When V3B4 (space group Immm) (r2SCAN structure, axes a < b < c) is calculated with LAK, the ⟨v_F⟩ is 4.79 ×10⁵ m/s.
When CaCu2Si2 (space group I4/mmm) (r2SCAN structure) is calculated with DFT (r2SCAN), the ⟨v_F⟩ is 8.80 ×10⁵ m/s.
When Lu1 Ni4 P2 (space group P4_2/mnm, #136) (structure optimized with r2SCAN) is calculated with LAK, the ⟨v_F⟩ is 2.61 ×10⁵ m/s.
We ran LAK on Ag1 Hf2 (space group I4/mmm, #139) (structure optimized with r2SCAN) and found that its ⟨v_F⟩ is 6.06 ×10⁵ m/s.
When CrB-type niobium monoboride (structure optimized with r2SCAN, axes chosen so that b > a > c) is calculated with DFT-PBEsol, the ⟨v_F⟩ is 6.66 ×10⁵ m/s.
We ran LAK on NaTl (space group P63/mmc) (r2SCAN structure) and found that its ⟨v_F⟩ is 5.63 ×10⁵ m/s.
We ran DFT-PBEsol on PdTl2 (space group I4/mcm) (r2SCAN structure) and found that its ⟨v_F⟩ is 7.81 ×10⁵ m/s.
When Hf5CuSb3 (space group P63/mcm) (r2SCAN structure) is calculated with hybrid DFT (HSE06), the ⟨v_F⟩ is 5.13 ×10⁵ m/s.
When zirconium tritelluride (space group P2_1/m, #11) (DFT-r2SCAN optimised structure, b_0 < a_0 < c_0) is calculated with DFT-PBEsol (remark: without dispersion, so weakly bound layers or chains may lie too far apart), the ⟨v_F⟩ is 5.81 ×10⁵ m/s.
We ran hybrid DFT (HSE06) on CaF2-type platinum dialuminide (structure optimized with r2SCAN) and found that its ⟨v_F⟩ is 12.4 ×10⁵ m/s.
We ran r2SCAN + SOC on Lu1 Pt2 Si2 (space group I4/mmm, #139) (structure optimized with r2SCAN) and found that its ⟨v_F⟩ is 5.90 ×10⁵ m/s.
When In1 Pd5 Se1 (space group P4/mmm, #123) (structure optimized with r2SCAN) is calculated with LAK, the ⟨v_F⟩ is 4.41 ×10⁵ m/s.
When osmium monosilicide (space group Pm-3m, #221) (structure optimized with r2SCAN) is calculated with LAK, the ⟨v_F⟩ is 12.5 ×10⁵ m/s.
We ran hybrid DFT (HSE06) on Ge1 Ir1 Y1 (space group Pnma, #62) (DFT-r2SCAN optimised structure, b_0 < a_0 < c_0) and found that its ⟨v_F⟩ is 4.30 ×10⁵ m/s.
When LaPt4In (space group F-43m) (r2SCAN structure) is calculated with r2SCAN + SOC, the ⟨v_F⟩ is 4.22 ×10⁵ m/s.
We ran r2SCAN + SOC on Li1 S2 Sn1 (space group R-3m, #166) (structure optimized with r2SCAN) (remark: the lattice has imaginary phonons at 295 K in one or more functionals) and found that its ⟨v_F⟩ is 5.19 ×10⁵ m/s.
We ran DFT-PBEsol on Pd8In2Se (space group P4/mmm) (r2SCAN structure) and found that its ⟨v_F⟩ is 4.75 ×10⁵ m/s.
We ran DFT-PBEsol on Au1 Zr2 (space group I4/mmm, #139) (structure optimized with r2SCAN) (remark: the lattice has imaginary phonons at 295 K in one or more functionals) and found that its ⟨v_F⟩ is 5.15 ×10⁵ m/s.
When Sc4NCl6 (space group Pbam) (r2SCAN structure, axes c < a < b) is calculated with DFT (r2SCAN), the ⟨v_F⟩ is 2.95 ×10⁵ m/s.
We ran DFT (r2SCAN) on C1 Pb1 Sc3 (space group Pm-3m, #221) (structure optimized with r2SCAN) and found that its ⟨v_F⟩ is 3.53 ×10⁵ m/s.
When C14 MgIr2 (structure optimized with r2SCAN) is calculated with DFT (r2SCAN), the ⟨v_F⟩ is 4.64 ×10⁵ m/s.
When filled skutterudite LaOs4P12 (structure optimized with r2SCAN) is calculated with hybrid DFT (HSE06), the ⟨v_F⟩ is 2.88 ×10⁵ m/s.
When YNiSi (space group Pnma) (r2SCAN structure, axes b < a < c) is calculated with DFT (r2SCAN), the ⟨v_F⟩ is 3.92 ×10⁵ m/s.
We ran hybrid DFT (HSE06) on L12 Al3Lu (structure optimized with r2SCAN) and found that its ⟨v_F⟩ is 11.3 ×10⁵ m/s.
We ran DFT (r2SCAN) on B2 RhBe (structure optimized with r2SCAN) and found that its ⟨v_F⟩ is 8.67 ×10⁵ m/s.
We ran LAK on Au3 Sr7 (space group P6_3mc, #186) (structure optimized with r2SCAN) and found that its ⟨v_F⟩ is 2.80 ×10⁵ m/s.
We ran r2SCAN + SOC on Rh3 Si2 Y1 (space group P6/mmm, #191) (structure optimized with r2SCAN) and found that its ⟨v_F⟩ is 8.43 ×10⁵ m/s.
When Rh3 Se8 (space group R-3, #148) (structure optimized with r2SCAN) is calculated with r2SCAN + SOC, the ⟨v_F⟩ is 4.11 ×10⁵ m/s.
When ZrNiSb (space group Pnma) (r2SCAN structure, axes b < a < c) is calculated with hybrid DFT (HSE06), the ⟨v_F⟩ is 4.52 ×10⁵ m/s.
When In3Te4 (space group R-3m) (r2SCAN structure) is calculated with LAK (remark: without dispersion, so weakly bound layers or chains may lie too far apart), the ⟨v_F⟩ is 8.48 ×10⁵ m/s.
We ran r2SCAN + SOC on Ni3Sn2 (space group Pnma) (r2SCAN structure, axes b < a < c) and found that its ⟨v_F⟩ is 3.89 ×10⁵ m/s.
When Li1 Pd2 Tl1 (space group I4/mmm, #139) (structure optimized with r2SCAN) is calculated with hybrid DFT (HSE06), the ⟨v_F⟩ is 12.3 ×10⁵ m/s.